Calculations on a shorted capacitor of wurtzite ZnO (0001) between NiAl(110) electrodes (8 cation planes thick, CsCl-type NiAl strained to fit the film, abrupt single-domain model, at the interface that the polarization points away from) with r2SCAN+rVV10 (remark: not checked against measurements) yield an areal density of contacts from the film's O to the electrode's Al of 11.1 per nm², a shortest length of contacts from the film's O to the electrode's Al of 1.86 Å, a mean length of contacts from the film's O to the electrode's Al of 1.92 Å, an areal density of contacts from the film's Zn to the electrode's Ni of 4.4 per nm², a shortest length of contacts from the film's Zn to the electrode's Ni of 2.74 Å and a mean length of contacts from the film's Zn to the electrode's Ni of 2.74 Å.
With HSE06, we obtain for carbon-site aluminum in orthorhombic silicon carbodiimide nitride (space group Aea2) a distance from the Al atom to its nearest neighbour, N (charge -3) of 1.72 Å and a displacement of the Al atom from the lattice site (charge -3) of 1.05 Å.
Calculations on tetragonal (P42/nmc) HfO<sub>2</sub>:In with In at a cation-site fraction of 6.25% and compensating V_O at an O-site fraction of 1.56% (lattice-matched to the polar phase's (111) plane under -2% biaxial strain, own minimum-energy orientation, cation disorder from a single Hf<sub>30</sub>In<sub>2</sub>O<sub>63</sub> SQS) with LDA (remark: the same calculation in r2SCAN+rVV10 missed its lab check; the tetragonal cell is distorted, and is tetragonal only on average) yield an energy relative to the polar Pca21 film of 14.5 meV per formula unit.
Calculations on P21/c ZrO<sub>2</sub> co-doped with 6.25% Al and 3.12% Si on the cation sublattice, charge-compensated by vacancies on 1.56% of O sites (no applied stress, one SQS realization with cell contents Zr<sub>29</sub>Al<sub>2</sub>SiO<sub>63</sub>) with r2SCAN+rVV10 (remark: not checked against measurements; the monoclinic phase is strongly distorted) yield a computed band gap (counting any defect levels) of 4.21 eV.